Simulation summary

Q: What does r²SCAN+rVV10 give for the band of the rock of CH3 bonded to Si (the highest in wavenumber of 4 such; one mode per cell) at the reacting site after the step O-H* + SiMe3Cl → O-SiMe2Cl* + CH4 on α-cristobalite SiO2(101) with a single-silanol density of 4.9 nm⁻² (cell area 1.6 nm²) (remark: not checked against measurements; the product may have lower forms)?
A: The IR intensity per cell from the dynamic dipole normal to the surface is 1.3 km/mol.

Task: estimate the DFT-PBEsol result for the band of the O-H stretch of OH bonded to two Hf (the highest in wavenumber of 3 such; one mode per cell) on amorphous HfO2 with 6.7 OH/nm² (cell area 1.2 nm²) (remark: not checked against measurements; one small patch, and a learned potential made the glass; rough, from few k-points).
Answer: IR intensity per cell summed over both in-plane directions 7.0 km/mol

Task: estimate the rev-vdW-DF2 result for the band of the Ge-Si stretch of SiH2 bonded to Ge and Si (mixed with the motion of the slab's own bonds; one mode per cell) at the reacting site after the step Si2H6(g) → Si2H5* + H* (at the two atoms of one dimer (bare Si and bare Ge)) on clean, 2×1-reconstructed (001) face of silicon (cell area 2.4 nm²) (remark: not checked against measurements; the product may have lower forms).
Answer: IR intensity per cell from the dynamic dipole normal to the surface 0.0 km/mol

Q: What does DFT-PBEsol give for the band of the O-H stretch of OH bonded to two In (3 modes per cell) on hydroxylated bixbyite In2O3(111), with 3.4 bridging OH per nm² (1.8 nm² cell) (remark: not checked against measurements)?
A: The IR intensity per cell from the dynamic dipole normal to the surface is 46 km/mol.

Task: estimate the DFT-PBEsol result for the band of the symmetric N-H stretch of weakly hydrogen-bonded NH2 bonded to Si (4 modes per cell) at the reacting site after the step N-H* + MoF6 → N-MoF5* + HF on β-Si3N4(0001) with 6.0 NH2/nm² and 6.0 NH/nm² (cell area 1.5 nm²) (remark: not checked against measurements; the product may have lower forms; rough, from few k-points).
Answer: IR intensity per cell summed over both in-plane directions 320 km/mol

Q: What does DFT-PBEsol give for the band of the bend of OH bonded to two Al (the 3rd highest in wavenumber of 3 such; one mode per cell) at the reacting site before the step O-H* + SiMe3(NMe2) → O-SiMe3* + HNMe2 on hydroxylated alpha-Al2O3 (0001) carrying 15.3 × 10¹⁴ bridging OH/cm² (cell area 1.4 nm²) (remark: not checked against measurements; less sure, as it couples to atoms that were held; rough, from few k-points)?
A: The IR intensity per cell summed over both in-plane directions is 580 km/mol.